Calculated properties

adsorbate-free Cu(111) against model SiOCH (methylated a-SiO₂, 2.8 Si-bound CH₃ and 1.4 OH per square nanometre), initial uptake of bis(ethylcyclopentadienyl)ruthenium after the inhibitor diethyl sulfide (100 Pa; a full layer wherever it stays), precursor at 10 Pa / transition-state theory on r2SCAN+rVV10 (no better than guessing on published processes) (remark: this method missed its lab check on sticking probabilities; first steps on ideal surfaces, not a film's selectivity; one patch of a glass that a learned potential made; the slab may have a lower form; this approach missed its lab check on selectivity; uptake on Cu(111) is rough; uptake on SiOCH may be too high) / log10 of the uptake rate on Cu(111) over that on SiOCH (250 °C): 5.0 / log10 of the uptake rate on Cu(111) over that on SiOCH (350 °C): 12.6